Computed values

Calculations on a neutral In antisite on the Sc site (InSc) in Sc3Ag3InSe8 in R-3m (30-atom cell) with HSE06 hybrid DFT yield a density of states within about 0.4 eV of the Fermi level of 0.357 states/eV per atom.

Calculations on Li in Im-3m with AM05 yield a density of states within about 0.4 eV of the Fermi level of 0.481 states/eV per atom.

With r2SCAN meta-GGA, we obtain for the neutral Te vacancy (VTe) (site 2 of 2) in In4BiTe3 in I4/mmm (32-atom cell) a density of states within about 0.4 eV of the Fermi level of 0.355 states/eV per atom.

Calculations on Y5Rh2Ag in Fmmm with DFT-LDA yield a density of states within about 0.4 eV of the Fermi level of 0.933 states/eV per atom.

With r2SCAN meta-GGA, we obtain for a neutral Si vacancy in PdAl4Si in I41/amd (48-atom cell) a density of states within about 0.4 eV of the Fermi level of 0.264 states/eV per atom.

Calculations on ZrSn2TiTe8 in C2/m with SCAN+rVV10 yield a density of states within about 0.4 eV of the Fermi level of 0.464 states/eV per atom.

With MS-B86bl, we obtain for a Pd atom occupying a Zr lattice site (PdZr) (8-fold site) in Mn5Si3-type Zr5Si3 (1 in 20) a density of states within about 0.4 eV of the Fermi level of 0.559 states/eV per atom.

Calculations on a Cu atom occupying a Ni lattice site (CuNi) in Mg3Ni4P4 in C2/m (1 in 12) with BEEF-vdW yield a density of states within about 0.4 eV of the Fermi level of 0.434 states/eV per atom.

With r2SCAN meta-GGA, we obtain for a Mn atom occupying a vanadium lattice site (Mn_V) in Ti4VN4 in I4/m (1 in 4) a density of states within about 0.4 eV of the Fermi level of 0.395 states/eV per atom, a spin polarisation near the Fermi level of -8.60 %, a net spin moment of the cell of 3.298 μB and a largest spin moment on one atom of 2.453 μB.

Calculations on a Sn atom occupying a Nb lattice site (SnNb) in Nb3Mo5 in Im-3m (1 in 12) with r2SCAN+SOC yield a density of states within about 0.4 eV of the Fermi level of 0.644 states/eV per atom.

With DFT (PBEsol), we obtain for a neutral Fe antisite on the Pd site (FePd) (next to 4 Co, 4 Fe and 4 Pd) in Fe2Co3Pd3 in P-4m2 (32-atom cell) a density of states within about 0.4 eV of the Fermi level of 0.877 states/eV per atom, a spin polarisation near the Fermi level of -54.87 %, a net spin moment of the cell of 49.05 μB and a largest spin moment on one atom of 2.974 μB.

Calculations on a Cl atom occupying a F lattice site (ClF) in SrAuF4 in I4/mcm (1 in 16) with r2SCAN meta-GGA yield a density of states within about 0.4 eV of the Fermi level of 0.443 states/eV per atom.

Calculations on a neutral Pt-on-Sc antisite in Sc3PtGa5 in P-62m (27-atom cell) with HISS yield a density of states within about 0.4 eV of the Fermi level of 0.267 states/eV per atom.

With DFT (PBEsol), we obtain for TaNb2W8 in C2/m a density of states within about 0.4 eV of the Fermi level of 0.433 states/eV per atom, a shear modulus (Hill average) of 129.4 GPa, a Young's modulus (Hill average) of 337.3 GPa, a Poisson's ratio (Hill average) of 0.303, a longitudinal speed of sound in a polycrystal of 5.157 km/s and a transverse speed of sound in a polycrystal of 2.741 km/s.

With r2SCAN+SOC, we obtain for Au substituting for Pt in TiPtSi in P63mc (1 in 12) a density of states within about 0.4 eV of the Fermi level of 0.433 states/eV per atom.

With TM, we obtain for an In atom occupying a Si lattice site (InSi) in Fe5Al2Si in Fmmm (1 in 4) a density of states within about 0.4 eV of the Fermi level of 0.715 states/eV per atom, a net spin moment of the cell of 0.021 μB and a largest spin moment on one atom of 2.113 μB.

With HSE06 hybrid DFT, we obtain for a Ta atom occupying a vanadium lattice site (Ta_V) (site 3 of 3) in V10Si6C in P-31m (1 in 20) a density of states within about 0.4 eV of the Fermi level of 0.473 states/eV per atom.

With r2SCAN-L, we obtain for Ca3Mg2Au3 in P63/mcm a density of states within about 0.4 eV of the Fermi level of 0.544 states/eV per atom.

Calculations on Ti2In2N in C2/m with DFT (PBEsol) yield a density of states within about 0.4 eV of the Fermi level of 0.519 states/eV per atom.

Calculations on a neutral Pd antisite on the Si site (PdSi) in BaPdSnSi2 in I4mm (25-atom cell) with r2SCAN meta-GGA yield a density of states within about 0.4 eV of the Fermi level of 0.359 states/eV per atom.

Calculations on Ba3Hf2InO9 in P-3m1 with DFT (PBEsol) yield a density of states within about 0.4 eV of the Fermi level of 0.701 states/eV per atom.

With optB86b-vdW, we obtain for HfPtZn in P-62m a density of states within about 0.4 eV of the Fermi level of 0.589 states/eV per atom.

Calculations on an Al atom occupying a Co lattice site (AlCo) in CoPd3Si4 in Pm (1 in 4) with HSE06 hybrid DFT yield a density of states within about 0.4 eV of the Fermi level of 0.227 states/eV per atom.

With optB88-vdW, we obtain for Hf2TaNbC4 in R-3m (remark: doubtful: the average over energy may be far from the value at the Fermi level itself, and can even change the other way) a density of states within about 0.4 eV of the Fermi level of 0.288 states/eV per atom.